Calculated properties

## RhAl (Pm-3m, No. 221), unsupported nanowire of diameter 0.81 nm with its axis along [111], made, Al10Rh10 per period, 20 atoms in total
r²SCAN results
N(EF): 0.286 states/(eV atom)

## CuAl2 (I4/mcm), free-standing 0.8 nm diameter [100] nanowire, 21 atoms per repeat, as Al14Cu7
r²SCAN results
N(EF): 0.320 states/(eV atom)

## NbSi2 (P6222), free-standing 0.66 nm thick (0001) film, 3 atomic layers
r²SCAN results
N(EF): 0.704 states/(eV atom)

## NiAl (Pm-3m, No. 221), C atoms dispersed at random in the lattice interstices, 6.1 per 100 host sites, initial site from a DFT search
r²SCAN on PBEsol geometries results
remark: the interstitials may not be on their most stable site; many interstitials left their starting site; a cell changed shape, which a film might not allow; not fully relaxed
N(EF): 0.35 states/(eV atom)

## Rh2Si (Pnma), randomly placed Rh vacancies, 6.2 per 100 lattice sites, or 9% of the Rh sites
GGA-PBEsol results
remark: the perfect host distorts too
N(EF): 0.64 states/(eV atom)

## TaN (Fm-3m, No. 225), oxygen atoms randomly occupying nitrogen lattice sites, 12% of N sites, equivalent to 5.8 per 100 total lattice sites
LDA on PBEsol geometries results
remark: the perfect host distorts too; many defects may have changed form on relaxing; a cell changed shape, which a film might not allow; not fully relaxed
N(EF): 0.31 states/(eV atom)

## Mo3Al (Pm-3n, No. 223), random distribution of aluminum vacancies, 48% of Al sites, equivalent to 12.0 per 100 total lattice sites
LDA on PBEsol geometries results
N(EF): 0.84 states/(eV atom)

## NiSi2 (Fm-3m, No. 225), unsupported nanowire of diameter 1.97 nm with its axis along [110], made, Ni30Si59 per period, 89 atoms in total
PBEsol on rescaled r²SCAN geometries results
N(EF): 0.261 states/(eV atom)

## PtSi (Pnma, No. 62), O atoms dispersed at random in the lattice interstices, 3.0 defects per 100 lattice sites
GGA-PBEsol results
remark: the perfect host distorts too; many defects may have changed form on relaxing
N(EF): 0.23 states/(eV atom)

## MoP (P-6m2, No. 187), unsupported nanowire of diameter 0.48 nm with its axis along [2-1-10], made, Mo2P2 per period, 4 atoms in total
r²SCAN results
remark: another spin state competes
N(EF): 0.917 states/(eV atom)

## PtAl (P2_13, No. 198), unsupported (111) film with a thickness of 0.84 nm, made, 12-atomic-layer slab, asymmetrically terminated, top ending in Pt and truncated 0.87 Å above the next Al layer
PBEsol + non-self-consistent spin-orbit coupling on rescaled r²SCAN geometries results
N(EF): 0.345 states/(eV atom)

## RuAl (Pm-3m, No. 221), unsupported (110) film with a thickness of 2.95 nm, made, slab of 14 atomic layers, ordered F adlayer (7.9 atoms/nm²) on the top surface
RPBE on rescaled r²SCAN geometries results
remark: functionals differ widely on its moments
density of states at the Fermi energy per conductor atom: 0.870 states/(eV atom)

## CoSi2 (Fm-3m, No. 225), carbon atoms randomly occupying silicon lattice sites, 9% of Si sites, equivalent to 5.8 per 100 total lattice sites
GGA-PBEsol results
remark: many defects may have changed form on relaxing; not fully relaxed
N(EF): 0.29 states/(eV atom)

## Ir (Fm-3m, No. 225), unsupported (111) film with a thickness of 1.33 nm, made, 6-layer slab
r²SCAN results
N(EF): 1.08 states/(eV atom)

## CuAl (C2/m, No. 12), copper atoms randomly occupying aluminum lattice sites, 24% of Al sites, equivalent to 12.0 per 100 total lattice sites
GGA-PBEsol results
remark: a cell changed shape, which a film might not allow
N(EF): 0.26 states/(eV atom)

## Ta2N (P-3m1), randomly placed Cl atoms on N sites, 3.0 per 100 lattice sites, or 9% of the N sites
r²SCAN on PBEsol geometries results
remark: many defects may have changed form on relaxing
N(EF): 0.42 states/(eV atom)

## Mo (Im-3m, No. 229), unsupported (111) film with a thickness of 0.73 nm, made, slab of 8 atomic layers, ordered N adlayer (5.8 atoms/nm²) on the top surface
r²SCAN results
density of states at the Fermi energy per conductor atom: 0.557 states/(eV atom)

## Pt (Fm-3m, No. 225), unsupported nanowire of diameter 0.44 nm with its axis along [100], made, 4 atoms in one repeat length
r²SCAN on rescaled PBEsol geometries results
N(EF): 1.48 states/(eV atom)

## Al3Ti (I4/mmm, No. 139), O atoms dispersed at random in the lattice interstices, 6.2 point defects per 100 sites of the D0₂₂ lattice
LDA on PBEsol geometries results
N(EF): 0.46 states/(eV atom)

## TiSi (Pnma), free-standing 0.73 nm thick (010) film, 4 atomic layers
PBEsol on rescaled r²SCAN geometries results
N(EF): 0.526 states/(eV atom)

## Rh (Fm-3m, No. 225), unsupported (110) film with a thickness of 0.67 nm, made, slab of 5 atomic layers, ordered N adlayer (9.8 atoms/nm²) on the top surface
RPBE on rescaled r²SCAN geometries results
remark: functionals differ widely on its moments
density of states at the Fermi energy per conductor atom: 1.90 states/(eV atom)

## RhSi (P2_13, No. 198), unsupported nanowire of diameter 0.59 nm with its axis along [110], made, Rh7Si7 per period, 14 atoms in total
PBEsol on rescaled r²SCAN geometries results
N(EF): 0.656 states/(eV atom)

## NiSi (Pnma, No. 62), unsupported nanowire of diameter 1.28 nm with its axis along [010], made, Ni18Si18 per period, 36 atoms in total
PBEsol on rescaled r²SCAN geometries results
N(EF): 0.448 states/(eV atom)

## IrAl (Pm-3m), free-standing 2.96 nm thick (110) film, 14 atomic layers
PBEsol on rescaled r²SCAN geometries results
N(EF): 0.222 states/(eV atom)